When C14H10N2O2 (P-1) is calculated with r2SCAN+rVV10, the electrons per atom (filled shells, C 2p) is 2.6, the band centre from the valence band top (filled shells, C 2p) is -5.73 eV, the electrons per atom (filled shells, H 1s) is 0.7, the band centre from the valence band top (filled shells, H 1s) is -6.17 eV, the electrons per atom (filled shells, O 2p) is 4.2 and the band centre from the valence band top (filled shells, O 2p) is -4.84 eV.
We ran r2SCAN+rVV10 on I$_2$PbY$_2$ (P-3m1, no. 164) and found that its electrons per atom (filled shells, Pb 6s) is 1.5, its band centre from the valence band top (filled shells, Pb 6s) is -8.52 eV, its electrons per atom (filled shells, Pb 6p) is 3.3, its band centre from the valence band top (filled shells, Pb 6p) is -1.42 eV, its electrons per atom (filled shells, Y 4d) is 1.9 and its electrons per atom (filled shells, I 5p) is 5.3.
We ran DFT-r2SCAN on Ag$_7$Ga$_2$Zn$_2$ (Imm2, no. 44) and found that its electrons per atom (filled shells, Ag 4d) is 9.8, its band centre from the Fermi level (filled shells, Ag 4d) is -5.21 eV, its electrons per atom (filled shells, Zn 3d) is 10, its band centre from the Fermi level (filled shells, Zn 3d) is -7.79 eV, its electrons per atom (filled shells, Ga 4s) is 1.5 and its band centre from the Fermi level (filled shells, Ga 4s) is -6.71 eV.
When Au$_3$Ge$_4$La$_2$Sc (P-4m2, no. 115) is calculated with DFT-r2SCAN, the electrons per atom (filled shells, La 5d) is 2.1, the band centre from the Fermi level (filled shells, La 5d) is -2.92 eV, the electrons per atom (filled shells, La 4f) is 0.2, the band centre from the Fermi level (filled shells, La 4f) is -1.96 eV, the electrons per atom (filled shells, Sc 3d) is 1.8 and the band centre from the Fermi level (filled shells, Sc 3d) is -2.08 eV.
When C$_{11}$H$_{12}$FIN$_4$O$_3$ (P1, no. 1) is calculated with r2SCAN+rVV10, the electrons per atom (filled shells, C 2p) is 2.4, the band centre from the valence band top (filled shells, C 2p) is -6.17 eV, the electrons per atom (filled shells, H 1s) is 0.6, the band centre from the valence band top (filled shells, H 1s) is -6.77 eV, the electrons per atom (filled shells, O 2p) is 4.6 and the band centre from the valence band top (filled shells, O 2p) is -4.66 eV.
When Cs$_3$B$_3$O$_4$(OH)$_4$·2H$_2$O (Cmc2$_1$, no. 36) is calculated with DFT-r2SCAN, the electrons per atom (filled shells, O 2p) is 5.0 and the band centre from the valence band top (filled shells, O 2p) is -3.07 eV.
We ran r2SCAN+U on Ac$_4$Co$_3$NaO$_{12}$ (Im-3, no. 204) and found that its electrons per atom (filled shells, O 2p) is 4.8 and its band centre from the Fermi level (filled shells, O 2p) is -2.39 eV.
We ran DFT-r2SCAN on As$_4$Fe$_5$Ti$_3$ (Pm, no. 6) and found that its electrons per atom (filled shells, Ti 3d) is 3.1, its band centre from the Fermi level (filled shells, Ti 3d) is -2.37 eV, its electrons per atom (filled shells, Fe 3d) is 6.8, its band centre from the Fermi level (filled shells, Fe 3d) is -3.04 eV, its electrons per atom (filled shells, As 4s) is 1.6 and its band centre from the Fermi level (filled shells, As 4s) is -12.85 eV.
We ran DFT-r2SCAN on AgGd$_3$Rh$_2$ (P4/mmm, no. 123) and found that its electrons per atom (filled shells, Gd 5d) is 2.1, its band centre from the Fermi level (filled shells, Gd 5d) is -2.38 eV, its electrons per atom (filled shells, Gd 4f) is 7.1, its band centre from the Fermi level (filled shells, Gd 4f) is -5.35 eV, its electrons per atom (filled shells, Rh 4d) is 8.4 and its band centre from the Fermi level (filled shells, Rh 4d) is -2.49 eV.
We ran DFT-r2SCAN on ErFMoO$_4$ (P2$_1$/c, no. 14) and found that its electrons per atom (filled shells, Er 5d) is 1.1, its band centre from the valence band top (filled shells, Er 5d) is -3.04 eV, its electrons per atom (filled shells, Mo 4d) is 3.4, its band centre from the valence band top (filled shells, Mo 4d) is -3.69 eV, its electrons per atom (filled shells, O 2p) is 4.7 and its band centre from the valence band top (filled shells, O 2p) is -1.96 eV.
When AgPbOBr (P4/nmm) is calculated with r2SCAN+rVV10, the electrons per atom (filled shells, O 2p) is 4.9, the band centre from the valence band top (filled shells, O 2p) is -2.29 eV, the electrons per atom (filled shells, Br 4p) is 5.5 and the band centre from the valence band top (filled shells, Br 4p) is -3.88 eV.
When AuNb$_3$Ta$_2$ (P4/mmm, no. 123) is calculated with DFT-r2SCAN, the electrons per atom (filled shells, Ta 5d) is 4.0, the band centre from the Fermi level (filled shells, Ta 5d) is -1.79 eV, the electrons per atom (filled shells, Nb 4d) is 4.3, the band centre from the Fermi level (filled shells, Nb 4d) is -1.92 eV, the electrons per atom (filled shells, Au 5d) is 9.5 and the band centre from the Fermi level (filled shells, Au 5d) is -5.44 eV.